DFT results

Compound	Symmetry	System	Method	Remark	Result
orthorhombic FePd3Cu	Cmcm, No. 63	-	TM	-	average DOS within approximately ±0.2 eV of the Fermi level 0.541 states/eV per atom; spin polarization near the Fermi level -45.71 %; maximum local spin moment 3.251 μB
HfZrTiTe6	Cm	+2% uniaxial strain along [010], other dimensions held	HSE06+D3(BJ)	-	average DOS within approximately ±0.2 eV of the Fermi level 0.150 states/eV per atom
tetragonal RuCo2NiAl4	P4/mmm, No. 123	+1.2% (100) biaxial strain	HSE	-	average DOS within approximately ±0.2 eV of the Fermi level 0.218 states/eV per atom; spin polarization near the Fermi level 10.56 %; maximum local spin moment 1.297 μB
cubic Pd3Si	Pm-3m, No. 221	-	r²SCAN	-	average DOS within approximately ±0.2 eV of the Fermi level 0.281 states/eV per atom; Fermi-surface average of v_F 2.441 10⁵ m/s; Hill shear modulus 68.95 GPa; Young's modulus (Voigt–Reuss–Hill average) 185.1 GPa; elastic stiffness coefficient c11 261.3 GPa; elastic stiffness coefficient c12 162.4 GPa
Ag3Cu3Sn2	R3m	at 1.5 GPa	LDA	-	average DOS within approximately ±0.2 eV of the Fermi level 0.221 states/eV per atom
orthorhombic Fe3PtNi4	Pmmm, No. 47	[100] axis strained by +1%, remaining dimensions unchanged	GGA-PBEsol	-	average DOS within approximately ±0.2 eV of the Fermi level 0.881 states/eV per atom; spin polarization near the Fermi level -58.81 %; maximum local spin moment 2.847 μB; E(ε) − E(0) 1.250 meV atom⁻¹; uniaxial stress (tension positive) 3.849 GPa
D019 Ti3In	P63/mmc, No. 194	+0.5% (0001) biaxial strain	r²SCAN	-	average DOS within approximately ±0.2 eV of the Fermi level 0.865 states/eV per atom; E(ε) − E(0) 0.397 meV atom⁻¹; half-trace of the in-plane stress tensor (compression negative) 1.154 GPa
monoclinic Ag2Cd2InGa	Pm, No. 6	+3.6% (001) biaxial strain	r2SCAN+D3(BJ)-ATM	-	average DOS within approximately ±0.2 eV of the Fermi level 0.328 states/eV per atom; E(ε) − E(0) 12.99 meV atom⁻¹; half-trace of the in-plane stress tensor (compression negative) 2.747 GPa
orthorhombic Cr2Co3Ir3	Fmmm, No. 69	+1.5% uniaxial strain parallel to [100]	r²SCAN	doubtful	average DOS within approximately ±0.2 eV of the Fermi level 0.746 states/eV per atom; spin polarization near the Fermi level -47.09 %; maximum local spin moment 2.732 μB
rhombohedral HfTaCSi	R3m, No. 160	-	TPSS	-	average DOS within approximately ±0.2 eV of the Fermi level 0.641 states/eV per atom; Fermi-surface average of v_F 3.973 10⁵ m/s
tetragonal Ce2Pt4ZnSn3	P-4m2, No. 115	-2.25% (110) biaxial strain	HSE	-	average DOS within approximately ±0.2 eV of the Fermi level 0.410 states/eV per atom; spin polarization near the Fermi level 3.17 %; maximum local spin moment 0.996 μB
rhombohedral Mg4PdHg2	R-3m, No. 166	-	MS2	-	average DOS within approximately ±0.2 eV of the Fermi level 0.304 states/eV per atom
tetragonal MgHf3N4	I4/mmm, No. 139	-	GGA-PBEsol	-	average DOS within approximately ±0.2 eV of the Fermi level 0.198 states/eV per atom
TiAl5TaMn2	Cm	-	AM05	-	average DOS within approximately ±0.2 eV of the Fermi level 0.697 states/eV per atom
monoclinic RuPd3Ge4	Pm, No. 6	+1% (001) biaxial strain	r²SCAN	-	average DOS within approximately ±0.2 eV of the Fermi level 0.358 states/eV per atom; E(ε) − E(0) 1.963 meV atom⁻¹; half-trace of the in-plane stress tensor (compression negative) 2.052 GPa
monoclinic Sn2Si4GeC	Pm, No. 6	under 1.5 GPa	AM05	-	average DOS within approximately ±0.2 eV of the Fermi level 0.115 states/eV per atom